crystal; symmetry; system; method; remark; result; expt.
SiO2; C2/m; -; SevenNet-0 (machine-learned potential); -; "polycrystalline shear modulus in the Voigt-Reuss-Hill approximation 130.3 GPa; Hill-averaged Young's modulus 327.0 GPa; Poisson's ratio ν_H in the Hill approximation 0.255; isotropic aggregate V_P 10.07 km/s; aggregate shear-wave velocity V_S 5.779 km/s; Θ_D (elastic) 935.6 K"; "SiO2 (amorphous): shear modulus 30 GPa (288 K, fibre), Poisson's ratio 0.17 (glass), transverse speed of sound 3.76 km/s, Debye temperature 498.5 K (298 K, from elastic constants, ultrasonic pulse); SiO2 (amorphous, vitreous silica): Young's modulus 75 GPa; SiO2 (α-quartz, P3121): longitudinal speed of sound 6030 m/s (isotropic average, natural mineral)"
In2Ge2O7; Fd-3m; Cu at the Ge position (Cu_{Ge}), sublattice concentration 1/8; SCAN0; -; "computed energy separation between the highest filled and lowest empty states 1.953 eV; total magnetic moment per cell 1 Bohr magnetons; max. atomic spin moment m_s 0.667 Bohr magnetons"; -
scheelite-type UGeO4; -; (001) facet, slab thickness = 8.2 Å; PBEsol+SOC; -; magnetization M 0.27 Bohr magnetons per atom; -
BaRh4Sn6; I-42m; (001) facet, slab thickness = 4.8 Å; r2SCAN; -; density of electronic states g(E) within roughly 0.2 eV on either side of the Fermi level 0.529 states/eV per atom; -
CsMnCl3; R3m; In at the Mn position (In_{Mn}) (site 2 of 3), sublattice concentration 1/6; DD-PBE0; doubtful: the moment doesn't fit the electron count, so bands are partly filled on this k-mesh; "computed widest DOS gap near the Fermi level E_F 1.906 eV; computed energy separation between the highest filled and lowest empty states 0.000 eV; total magnetic moment per cell 5.5 Bohr magnetons; max. atomic spin moment m_s 4.554 Bohr magnetons"; -
Ta2GeO6; Cc; Se at the O position (Se_{O}) (site 4 of 6), sublattice concentration 1/24; HSE06; -; energy of substitution 6.12 eV; -
BaRuIrAs2; I-4m2; (100) facet, slab thickness = 6.1 Å; HSE06; doubtful: it includes the strain energy of another functional's geometry; surface energy 1.30 J/m^2; -
YbNi2Ge2; I4/mmm; (100) facet, slab thickness = 6.0 Å; r2SCAN; -; WF 3.99 eV; -
WSnS4; P-3m1; neutral Sn vacancy defect (Vac_{Sn}), 48-atom host supercell, chemical potentials taken from the elemental phases; rVV10; -; E_f 2.85 eV; -
Ti4NbCN4; I4/mmm; (001) facet, slab thickness = 10.6 Å; HSE06; -; computed energy gap 0.00 eV; -
GeI2; P63mc; Au substituting for Ge, 1 in 8; SevenNet-l3i5 (machine-learned potential); doubtful: it includes the strain energy of another functional's geometry; energy of substitution 1.06 eV; -
CaP2N4; Cc; neutral N vacancy defect (Vac_{N}) (site 2 of 4), periodic cell with 28 atoms; r2SCAN; -; "mean outward relaxation of the nearest neighbours around the defect -0.016 Å; maximum atomic displacement in the host lattice 0.119 Å"; -